First-principles data

| crystal | space group | system | experiment | functional | refractive index at 589 nm including excitonic effects |
|---|---|---|---|---|---|
| ordered Sc2.5Al0.5BN4 | P3m1 | at 3 GPa | - | HSE06+BSE | 2.634 |
| ordered Ba0.5Sr0.5Al2O4 | P1 | - | - | HSE06+BSE | 1.779 |
| BaMg2GaO4F | I4/mcm | - | - | HSE06+BSE | 1.927 |
| post-perovskite MgGeO3 | Cmcm | - | MgGeO3 (phase not stated): refractive index 1.759 (at 589 nm, greatest principal value) | HSE06+BSE | 2.009 |
| β-Li3N | - | +3% shear strain between [11-20] and [1-100] | unstrained Li3N (P6/mmm): refractive index 2.12 (at 589 nm, only one index listed) | HSE06+BSE | 2.578 |
| PbGeS2O8 | R-3m | on the lattice of BaGeS2O8 | - | HSE06+BSE | 2.107 |
| Mg2ZnSe2Te | I-4m2 | - | - | G0W0+BSE | 2.476 |
| NaHSe | P21/m | - | - | HSE06+BSE | 2.291 |
| MgLa2SnO6 | R-3 | - | - | HSE06+BSE | 2.110 |
| BaCa5ZrO8 | Immm | - | - | HSE06+BSE | 1.976 |
| CdAl2O4 | Imma | - | - | HSE06+BSE | 1.895 |
| Rb2ZnH4 | I4/mmm | - | - | HSE06+BSE | 2.412 |
| ordered ZnAlSi0.5Ge0.5O4F | C2 | - | - | HSE06+BSE | 1.838 |
| alpha-PbO2-type GeO2 | Pbcn | -2% biaxial strain in the (010) plane | unstrained GeO2 (amorphous): refractive index 1.61 (at 587.1 nm) | HSE06+BSE | 1.973 |
| PbFBr | P4/nmm | - | - | HSE06+BSE | 2.473 |
| LaBiIn2O6 | Pmn2_1 | - | - | HSE06+BSE | 2.447 |
| SrZrO3 | Cmcm | - | - | HSE06+BSE | 2.165 |
| K2ScInO4 | P-6m2 | - | - | HSE06+BSE | 1.975 |
| Ba3SnO5 | P-43m | on the lattice of Ba3GeO5 | - | G0W0+BSE | 1.987 |
| C10H6Br6N2O2 | P-1 | - | - | G0W0+BSE | 1.976 |
| PbH3Cl | Cmc21 | at 1 GPa | - | HSE06+BSE | 2.179 |
| Zn3P2O8 | P-1 | - | - | G0W0+BSE | 1.760 |
| SrInAlS4 | P4/nbm | on the lattice of SrGaAlS4 | - | G0W0+BSE | 2.330 |
| fluorite-type SnO2 | - | - | SnO2 (rutile, P42/mnm): refractive index 2 (approximate) | HSE06+BSE | 2.404 |
| Zn2HfGeO6 | R3 | - | - | HSE06+BSE | 2.045 |
| Na2ZnSnSe4 | I-42m | at 2 GPa | - | G0W0+BSE | 2.844 |
| NaAlS2 | I-42d | - | - | HSE06+BSE | 2.203 |
| SrGaAlS4 | P4/nbm | - | - | G0W0+BSE | 2.244 |
| YAlO3 | Pnma | +1% biaxial strain in the (001) plane, other dimensions held | unstrained YAlO3 (Pnma): refractive index 1.97 (mean index) | HSE06+BSE | 2.028 |
| BaSrZr2O6 | R3m | at 10 GPa | - | HSE06+BSE | 2.203 |
| CsNaBr2 | P4/nmm | +1.5% biaxial strain in the (001) plane, other dimensions held | - | HSE06+BSE | 1.822 |
| GaSiGe2C3N | Pm | - | - | HSE06+BSE | 2.714 |